ScInNb2S8 [P2]
functional: r²SCANh
calculated band gap: 0.94 eV

Cs2PbBrI3 [Immm], +1.6% biaxial strain in the (001) plane
functional: r²SCAN
mean electronic relative permittivity: 3.640
long-wavelength refractive index (mean over directions): 1.908

Mg2TiO4 [Imma]
functional: rigid-ion Morse (force field)
volume: 11.0 Å³/atom

Au2ZnSiTe4 [I-42m]
functional: r²SCAN
lattice constant a: 6.131 Å
lattice constant c: 12.51 Å
density: 7.045 g/cm³
mean distance to the nearest neighbour: 2.622 Å
mean distance from Au to its 4 nearest neighbours: 2.714 Å

Pb2ZnSSe2 [Imm2]
functional: vdW-DF3-opt2
remark: doubtful: it includes the strain energy of another functional's geometry
formation energy: -0.50 eV/atom

scandium indium selenide (ScInSe2) [P6_3/mmc]
functional: GW (G0W0 from HSE06)
calculated smallest direct gap: 2.258 eV

Hf4PdAg intermetallic [Cmmm]
functional: r²SCAN+SOC
density of states within about 0.2 eV of the Fermi level: 0.512 states/eV per atom

calcium lanthanum aluminum nitride (Ca2LaAlN) [P4/mmm], on the lattice of Ca2LaInN
functional: PBEsol
density of states within about 0.2 eV of the Fermi level: 1.000 states/eV per atom
Drude plasma energy (mean over directions): 2.877 eV
Drude plasma energy (in the basal plane): 2.921 eV
Drude plasma energy (along c): 2.787 eV
resistivity times mean free path, ρλ (mean over directions): 17.88 10⁻¹⁶ Ω m²
resistivity times mean free path, ρλ (in the basal plane): 19.12 10⁻¹⁶ Ω m²

TaNb3AsBi3 [Pmm2], -2.4% uniaxial strain along [010]
functional: PBEsol
density of states within about 0.2 eV of the Fermi level: 0.288 states/eV per atom
energy relative to the unstrained cell: 3.792 meV/atom
uniaxial stress, positive in tension: -2.320 GPa

CdI2-type vanadium ditelluride, -1.5% biaxial strain in the (0001) plane
functional: HSE06+D3(BJ)
density of states within about 0.2 eV of the Fermi level: 0.376 states/eV per atom
spin polarisation near the Fermi level: 44.91 %
largest spin moment on one atom: 1.834 μB
energy relative to the unstrained cell: 2.783 meV/atom
mean in-plane stress, positive in tension: -1.330 GPa

In2Ga2N3As [Pmm2], +1.2% biaxial strain in the (010) plane
functional: HSE06
calculated band gap: 0.00 eV

GeSc2STe3 [R3m], +1% biaxial strain in the (0001) plane
functional: r²SCAN+rVV10
lowest optical phonon at the zone centre (negative if imaginary): 35.26 cm⁻¹

ordered Mg0.5Hg0.5S [C2/m]
functional: PBEsol
volume: 23.9 Å³/atom

HfGe3O8 [Pm]
functional: PBEsol
density: 5.225 g/cm³
mean distance to the nearest neighbour: 1.810 Å
lattice constant a: 5.229 Å
lattice constant b: 3.783 Å
lattice constant c: 8.424 Å
β of the conventional cell: 90.42 °

MgY2Ag intermetallic [Fm-3m]
functional: HSE06
formation energy: -0.20 eV/atom

Au5In [C2/m]
functional: r²SCAN
elastic Debye temperature: 117.0 K

ordered Mg0.2Cd0.4Hg0.4Te [I-4m2]
functional: PET-MAD-S 1.6 (machine-learned potential)
remark: without LO-TO splitting
highest zone-center phonon: 266 cm-1

Mo3Cu intermetallic [P2/m]
functional: r²SCAN
density of states within about 0.2 eV of the Fermi level: 0.718 states/eV per atom
mean Fermi velocity: 4.190 10⁵ m/s

MgMnCo2 intermetallic [P4/mmm], -1.5% biaxial strain in the (001) plane
functional: PBEsol
remark: without LO-TO splitting
highest zone-center phonon: 306 cm-1

barium titanium platinum oxide (Ba2TiPtO6) [Fm-3m]
functional: HSE06
calculated band gap: 2.48 eV

Sc2ZnPd intermetallic [Fm-3m]
functional: SCAN
density of states within about 0.2 eV of the Fermi level: 0.567 states/eV per atom
mean Fermi velocity: 5.488 10⁵ m/s

In2Ga3As2Sb3 [R3m]
functional: PET-OMAD-S (machine-learned potential)
lowest optical phonon at the zone centre (negative if imaginary): 27.69 cm⁻¹

Ga3AlPSb3 [R3m]
functional: PBEsol
elastic constant C33: 115.4 GPa
elastic constant C44: 29.21 GPa
Poisson's ratio (Hill average): 0.265
Vickers hardness (empirical estimate): 4.779 GPa
longitudinal speed of sound in a polycrystal: 4.474 km/s
transverse speed of sound in a polycrystal: 2.529 km/s

Ir2RhAl3 [Cmmm], -1% biaxial strain in the (001) plane
functional: MACE-MPA-0 (machine-learned potential)
remark: without LO-TO splitting
highest zone-center phonon: 340 cm-1